Computed values

compound & case & theory & remark & change in apparent activation energy relative to the clean surface, both measured from the gas phase [eV] \\
\hline
H$_{2}$* → 2 H* on Rh(211) with 2.2 nm⁻² of preadsorbed hexafluoroacetylacetonate & 1.78 nm² cell, hfac: hexafluoroacetylacetonate & rev-vdW-DF2 & this method missed its lab check on clean surfaces' barriers; the search may have missed a lower arrangement of the layer; the clean surface's cell may differ in width & 0.27 \\
the reaction CH3OH* → CH3O* + H* on Ru(0001) precovered with 2.9 tmm per nm² & 1.02 nm² cell, tmm: trimethylenemethane & rev-vdW-DF2 & this method missed its lab check on clean surfaces' barriers; it binds differently on the clean surface & 0.58 \\
reaction CoH(PF$_{3}$)$_{4}$* → CoH(PF$_{3}$)$_{3}$* + PF$_{3}$* on Co/Si-terminated CoSi(100) precovered with 5.1 CH$_{3}$ per nm² & slab cell with a surface area of 1.56 nm² & optB88-vdW//rev-vdW-DF2 & the same calculation in rev-vdW-DF2 missed its lab check on clean surfaces' barriers; only an estimate, as no saddle converged; the clean surface's value is doubtful & 0.81 \\
reaction Ni(CH2CHCH2)(Cp)* → Ni(Cp)* + CH2CHCH2* on Ni-terminated δ-Ni2Si(100) (axes b < a < c) precovered with 13.4 Si per nm² & slab cell with a surface area of 1.05 nm² & optB88-vdW//rev-vdW-DF2 & the same calculation in rev-vdW-DF2 missed its lab check on clean surfaces' barriers; the surface itself rearranges; it binds differently on the clean surface; the clean surface's value is doubtful & 0.73 \\
the reaction MoHCp(CO)3* + O* → MoH(CO)3* + cyclo[CH(O)CHCHCHCH]* on Mo(110) precovered with 11.4 O per nm² & 1.75 nm² cell & rev-vdW-DF2 & this method missed its lab check on clean surfaces' barriers; the layer has a lower arrangement that the search missed; the barrier may be far too high, as the path may not begin at the reactant's lowest pose; only an estimate, as no saddle converged; the clean surface's cell may differ in width; the clean surface's value is doubtful & 3.99 \\
reaction Pt(CH3)3(Cp)* → Pt(CH2)(CH3)2(Cp)* + H* on Si-terminated PtSi(011) (axes b < a < c) precovered with 17.7 Pt per nm² & slab cell with a surface area of 1.58 nm² & optB88-vdW//rev-vdW-DF2 & the same calculation in rev-vdW-DF2 missed its lab check on clean surfaces' barriers; the barrier may be far too high, as the path may not begin at the reactant's lowest pose; it binds differently on the clean surface & -1.54 \\
HCl* decomposition into Cl* + H* on aluminum/rhodium-terminated RhAl(110) with 7.9 phosphorus atoms per nm² already adsorbed & slab cell with a surface area of 1.01 nm² & rev-vdW-DF2 & this method missed its lab check on clean surfaces' barriers; the layer has a lower arrangement that the search missed; the surface itself rearranges; the search may have missed a lower arrangement of the layer; the clean surface's value is doubtful & -0.18 \\
reaction Al(CH3)3* → Al(CH3)2* + CH3* on Al-terminated γ-TiAl(110) precovered with 4.4 N(CH3)2 per nm² & slab cell with a surface area of 1.37 nm² & RPBE//rev-vdW-DF2 & the saddle has no imaginary mode on a rigid slab; the layer rearranges into a higher form than its reference, and a lower one may exist; it binds differently on the clean surface & 2.88 \\
SiCl$_{4}$* → SiCl$_{3}$* + Cl* step on Si-terminated Mo$_{3}$Si(110) at a N(CH$_{3}$)$_{2}$ precoverage of 3.7 nm⁻² & slab cell with a surface area of 1.35 nm² & r2SCAN+rVV10//rev-vdW-DF2 & the same calculation in rev-vdW-DF2 missed its lab check on clean surfaces' barriers; the search may have missed a lower arrangement of the layer; DFT didn't follow the whole path; the clean surface's value is doubtful & 0.95 \\
the reaction Si3H8* → SiH3SiH2* + SiH3* on Si-terminated NbSi2(10-12) precovered with 6.5 Br per nm² & 1.53 nm² cell & r2SCAN+rVV10//rev-vdW-DF2 & the same calculation in rev-vdW-DF2 missed its lab check on clean surfaces' barriers; the surface itself rearranges; the layer rearranges into a higher form than its reference, and a lower one may exist; only an estimate, as no saddle converged; it binds differently on the clean surface; the clean surface's value is doubtful & 3.54 \\
Si$_{2}$Cl$_{6}$* → 2 SiCl$_{3}$* on Si-terminated CoSi$_{2}$(111) with 16.1 nm⁻² of preadsorbed Si & slab cell with a surface area of 1.12 nm² & rev-vdW-DF2 & this method missed its lab check on clean surfaces' barriers; a lower path, on which other bonds change too, may exist; only an estimate, as no saddle converged; the clean surface's value is doubtful & -0.18 \\
the reaction SiH4* + F* → SiH3* + HF* on Si-terminated MnP-type RhSi(011) (axes b < a < c) precovered with 10.1 F per nm² & 1.58 nm² cell & r2SCAN+rVV10//rev-vdW-DF2 & the same calculation in rev-vdW-DF2 missed its lab check on clean surfaces' barriers; the layer has a lower arrangement that the search missed; the barrier may be too high, as the path starts above the reactants' lowest state; the surface itself rearranges; the layer rearranges into a lower form than its reference; may include a further rebuilding of the surface; it binds differently on the clean surface; the clean surface's value is doubtful & 1.96 \\
the reaction Si3H8* → SiH3SiH2SiH2* + H* on Si-terminated tetragonal MoSi2(112) precovered with 5.6 I per nm² & 1.24 nm² cell & optB88-vdW//rev-vdW-DF2 & the same calculation in rev-vdW-DF2 missed its lab check on clean surfaces' barriers; the barrier may be far too high, as the path may not begin at the reactant's lowest pose; the surface itself rearranges; the layer rearranges into a higher form than its reference, and a lower one may exist; the search may have missed a lower arrangement of the layer; it binds differently on the clean surface & 0.90 \\
reaction Ir(CH2CHCHCH2)(Cp)* → Ir(CH2CHCCH2)(Cp)* + H* on Ir(211) precovered with 7.7 CO per nm² & slab cell with a surface area of 1.82 nm² & RPBE//rev-vdW-DF2 & the clean surface was searched harder than the layer; it binds differently on the clean surface & 2.96 \\
bond scission SiH$_{3}$Cl* → SiH$_{2}$Cl* + H* on Ru/Si-terminated CsCl-structure RuSi(110) bearing 2.1 coadsorbed trimethylenemethane per nm² & 0.97 nm² cell, tmm: trimethylenemethane & r2SCAN+rVV10//rev-vdW-DF2 & the same calculation in rev-vdW-DF2 missed its lab check on clean surfaces' barriers; the clean surface's value is doubtful & -0.07 \\
reaction Si2Cl6* → 2 SiCl3* on Ni/Si-terminated NiSi(111) precovered with 0.6 iPr-dad per nm² & 1.54 nm² cell, iPr-dad: 1,4-diisopropyl-1,4-diazabutadiene & rev-vdW-DF2 & this method missed its lab check on clean surfaces' barriers; only an estimate, as no saddle converged; the clean surface's cell may differ in width; the clean surface's value is doubtful & -0.41 \\
the reaction Al(C2H5)3* → Al(C2H5)2* + C2H5* on Al-terminated θ-CuAl2(001) precovered with 2.2 hfac per nm² & 1.83 nm² cell, hfac: hexafluoroacetylacetonate & rev-vdW-DF2 & this method missed its lab check on clean surfaces' barriers; the barrier may be too high, as the path starts above the reactants' lowest state; the surface itself rearranges; counts from the reactant's rearranged layer; the top may be too high, as its layer is in a higher form than the reactant's; the search may have missed a lower arrangement of the layer; only an estimate, as no saddle converged; it binds differently on the clean surface; the clean surface's cell may differ in width & 0.82 \\
the reaction Ta(CH3)3Cl2* → Ta(CH3)3Cl* + Cl* on Al-terminated Al3Ta(110) precovered with 7.2 CH3 per nm² & 1.4 nm² cell & r2SCAN+rVV10//rev-vdW-DF2 & the same calculation in rev-vdW-DF2 missed its lab check on clean surfaces' barriers; the layer has a lower arrangement that the search missed; only an estimate, as no saddle converged; it binds differently on the clean surface & 1.35 \\
Br transfer to the surface (TaBr$_{5}$* → TaBr$_{4}$* + Br*) on the Si-terminated TaSi$_{2}$(10-12) slab with a preadsorbed Cl layer of 7.9 atoms nm⁻² & slab cell with a surface area of 1.53 nm² & rev-vdW-DF2 & this method missed its lab check on clean surfaces' barriers; the surface itself rearranges; counts from the reactant's rearranged layer; the top may be too high, as its layer is in a higher form than the reactant's; may include a further rebuilding of the surface; the clean surface was searched harder than the layer; it binds differently on the clean surface & 2.69 \\
the reaction NiCp(NO)* → Ni(Cp)* + NO* on Si-terminated NiSi2(111) precovered with 7.8 H per nm² & 1.15 nm² cell & optB88-vdW//rev-vdW-DF2 & the same calculation in rev-vdW-DF2 missed its lab check on clean surfaces' barriers; the layer rearranges into a higher form than its reference, and a lower one may exist; it binds differently on the clean surface & 1.17 \\
Al(CH$_{3}$)$_{3}$* → Al(CH$_{3}$)$_{2}$* + CH$_{3}$* over Al$_{3}$Sc(111) terminated by Al and Sc, cyclopentadienyl precoverage 3.0 nm⁻² & slab cell with a surface area of 2.03 nm² & rev-vdW-DF2 & this method missed its lab check on clean surfaces' barriers; the surface itself rearranges; may include a further rebuilding of the surface; it binds differently on the clean surface; the clean surface's cell may differ in width & 0.99 \\
the reaction Al(CH3CH(CH2)CH3)3* → Al(CH3CH(CH2)CH3)2* + CH3CH(CH2)CH3* on Al-terminated RuAl(100) precovered with 1.9 tmm per nm² & 1.61 nm² cell, tmm: trimethylenemethane & RPBE//rev-vdW-DF2 & the clean surface was searched harder than the layer; it binds differently on the clean surface & 1.63 \\
reaction Ti(CH3CH(CH3)O)4* + H* → Ti(CH3CH(CH3)O)3* + CH3CH(CH3)OH* on Si-terminated C54-TiSi2(111) precovered with 13.2 H per nm² & slab cell with a surface area of 1.82 nm² & rev-vdW-DF2 & this method missed its lab check on clean surfaces' barriers; the layer has a lower arrangement that the search missed; the surface itself rearranges; the layer rearranges into a higher form than its reference, and a lower one may exist; the search may have missed a lower arrangement of the layer; may include a further rebuilding of the surface; the clean surface's value is doubtful; the barrier may be too low, as DFT didn't follow the whole path; the clean surface's cell may differ in width; it binds differently on the clean surface & -0.10 \\